Simulation summary

With ωB97M-V//r²SCAN+rVV10, we obtain for a neutral P atom on N's site in H-covered (0001) surface of GaN (H adatoms at 0.75 per surface atom, 1.05 nm² cell) (remark: r2SCAN+rVV10 missed its lab check; includes a rearrangement of the surface) a segregation energy from the sixth to the fourth atomic layer, negative if favourable of -0.26 eV.
With PBE0-D3(BJ)/SMD//B3LYP-D4, we obtain for the aqueous-phase scission of the Si-O linkage by H₃PO₄ with H₃O⁺ in the Si(CH₃)₂(OH)-OSi(OH)₃ cluster representing a low-κ organosilicate dielectric (3 extra explicit H2O, [preassociated etchant] = 1 M, associative mechanism) (remark: this method missed its lab check; the change with temperature is unreliable) a common logarithm of the transition-state theory (TST) rate per bond per second with 1 molar pre-associated etchant at 80 °C of -3.1 and a common logarithm of the transition-state theory (TST) rate per bond per second with 1 molar pre-associated etchant at 160 °C of -2.1.
With harmonic transition-state theory on rev-vdW-DF2, we obtain for the reaction Ir(C2H4)2(acac)* → Ir(C2H4)2* + acac* on Ir(211) precovered with 7.7 O per nm² (1.82 nm² cell, acac: acetylacetonate) (remark: this method missed its lab check on clean surfaces' barriers; the barrier may be too high, as the path starts above the reactants' lowest state; only an estimate, as no saddle converged; may be too fast, as any rise to the separated fragments isn't counted) a log10(kf/s⁻¹) at 200 °C of -4.8, a log10(kf/s⁻¹) at 300 °C of -1.8, a log10(kf/s⁻¹) at 400 °C of 0.4 and a log10 of the reactive sticking coefficient at 300 °C, neglecting site blocking by the layer of -2.4.
Calculations on *SiH₃SiH₂SiH₂ → *SiH₃SiH₂ + *SiH₂ on the Si-terminated (110) facet of Mo₅Si₃ with harmonic transition-state theory on rev-vdW-DF2 (remark: this method missed its lab check on barriers) yield a log10 kb (s⁻¹ per site, unit coverages) at 300 °C of 5.3.
Calculations on an O atom (bonded to 2 In and 3 Zn; to 1 In and 3 Zn without the defect; 3.85 Å from the defect) at interstitial H (charge +1; as a hydroxyl; nearest metals Zn at 2.5 Å, Zn at 2.5 Å, Zn at 2.5 Å, Zn at 2.6 Å and Zn at 2.8 Å) in amorphous phase of In-Ga-Zn-O with 5:1:6 cation stoichiometry with r2SCAN meta-GGA (remark: not checked against measurements; a learned potential made the glass; includes a lasting rearrangement of the glass; without the cell's charged background, about 0.2 eV higher per unit of positive charge; with the core hole its sign may differ) yield an initial-state oxygen 1s core-electron binding energy minus its mean value in the film without defects of -0.16 eV and an initial-state O 1s core-level binding energy shift relative to the same atom in the defect-free structure of 0.10 eV.
With RPBE, we obtain for an adsorbed niobium cluster of 5 atoms on the clean Ti-terminated TiN(111) surface (no chemical reaction with the support) (remark: the same calculation in r2SCAN+rVV10 missed its lab check; the slab's magnetism may be an artefact) an energy difference between heaped or upright and flat-lying structures (former minus latter) of 0.86 eV.
With rev-vdW-DF2//r²SCAN+rVV10, we obtain for the etch reaction ZrF4(s) + 3 HNMe2(g) → ZrF(NMe2)3(g) + 3 HF(g) of bulk solid ZrF₄ (space group C2/c) (remark: only r2SCAN+rVV10 has a lab check's verdict) an overall reaction energy per removed atom of 5.29 eV.
Calculations on a cluster of 3 Bi atoms on adsorbate-free Si(100) in the p(2×2) buckled-dimer reconstruction (most stable three-dimensional or standing geometry) with r²SCAN+rVV10 yield a shortest Bi-Bi distance in the cluster of 2.98 Å, a d_min to surface Si of 2.76 Å, a ms of the cluster (Hirshfeld, net) of 0.9 μ_B and an E_adh (vs. isolated cluster at its as-adsorbed geometry, positive if bound) of 5.24 eV.
Calculations on the aqueous cleavage of the Ge-Ge bond of GeH3-GeH3 (a cluster model of germanium) by water (helped by NH3) (3 further explicit waters, etchant at 1 mol/L, direct path with no adduct) with ωB97M-V/SMD//B3LYP-D4 (remark: this method missed its lab check) yield a complexation free energy at 25 °C (reactant complex minus separated reactants) of 25.7 kJ/mol, a ΔG(TS1) vs. separated reactants (Ge-O forms, Ge-Ge breaks, H transfer, 25 °C) of 122.3 kJ/mol, a Gibbs energy with respect to the infinitely separated reactants of the intermediate with the bond cleaved and a new group attached to the centre at 25 °C of 111.4 kJ/mol, a relative free energy of the second transition structure (H transfer) at 25 °C, with the sum of the isolated reactants set to zero of 139.0 kJ/mol and a ΔG of the product complex vs. separated reactants (25 °C) of 40.5 kJ/mol.
Calculations on the SiHN(C(CH₃)(NCH₃))(CH₃)* → Me-amd* + SiH* step on NiSi(010) (Ni/Si termination, axes b < a < c) (Me-amd: N,N'-dimethylacetamidinate) with RPBE//rev-vdW-DF2 yield a forward barrier Ea,fwd, referenced to the adsorbed reactant of 0.34 eV.
Calculations on the gas-phase ion-pair formation e⁻ + SeCl(NMe2) → SeCl⁻ + NMe2⁺ (rearranged) + e⁻ with PBE0-D3(BJ)//ωB97X-D3(BJ) (remark: not checked against measurements) yield a thermodynamic energy threshold E_thr at 0 K of 5.82 eV.
With r²SCAN+rVV10, we obtain for the reaction SiHCl3(g) + H* → SiHCl2* + HCl(g) (exchange with a surface group; the two bonds swap partners) at a surface Ge atom on H/Ge(001)-(2×1) (surface cell area 2.56 nm²) a zero-point energy correction to the activation energy from the adsorbed state of -0.08 eV, a ΔZPE of the transition state relative to the separated reactants of -0.06 eV, a ZPE contribution to the adsorption energy of the precursor state before reaction of 0.02 eV and a zero-point vibrational contribution to the energy of reaction, from isolated reactants to isolated products of -0.05 eV.
Calculations on a gallium dangling bond back-bonded to three nitrogen atoms near the interface of SiO₂ on polar Al₀.₂₅Ga₀.₇₅N faces (0.6 Å into the Al0.25Ga0.75N from interface 1, the metal face, (0001), of Al0.25Ga0.75N against SiO2, total charge 0, reaction: among the atoms of Ga-Cl + H2O, a step that breaks Al-Cl and forms Al-O) with HISS (remark: one path at one site in one model; the reactants have a lower arrangement; not checked against measurements) yield a ΔE_rxn of -1.64 eV.
With r2SCAN meta-GGA, we obtain for N_O in tetragonal germanium oxide (net spin moment: 0 μB for charge +3, 1 μB for charge +2) (remark: it has rearranged away from the named sites; one charge is never the lowest (negative U); the same atoms are lower as another defect; one charge would lose its carrier to a band; this method missed its lab check) a (3+/2+) charge transition level above the VBM of -0.62 eV and a (3+/2+) charge transition level below the CBM of 3.12 eV.
With HSE06 hybrid DFT, we obtain for F on N's site next to Li on Ga's site in wurtzite GaN (space group P63mc) (charge +1, spin 1/2, about Cs symmetry, nucleus: N with 4 Ga at 1.95 to 1.96 Å, 3.0 Å from the atom with the most spin, mean of 2 alike) a ¹⁴N isotropic hyperfine coupling constant of 3.75 MHz, a nitrogen-14 anisotropic hyperfine parameter (A∥ − a)/2 of 2.57 MHz, a ¹⁴N NQCC of 0.27 MHz, an asymmetry of the EFG tensor of 0.25, an integrated spin magnetization in the atom's Voronoi volume of 0.045 electrons and a s-orbital spin population in the atom's PAW sphere of 0.002 electrons.
With r2SCAN meta-GGA, we obtain for a vacancy of Zn in zinc-blende ZnS (space group F-43m) (net spin 1 μB at charge +1 and 0 μB at charge 0) (remark: the spin is unsure; one charge would lose its carrier to a band; this method missed its lab check) a (+/0) charge transition level above the VBM of -0.05 eV and a (+/0) charge transition level below the CBM of 2.76 eV.